Simulation summary

At the PET-OMat-S (machine-learned potential) level, Au substituting for Ni in MnNi2Zn (Fm-3m) (1 in 16) shows a substitution energy of 0.55 eV.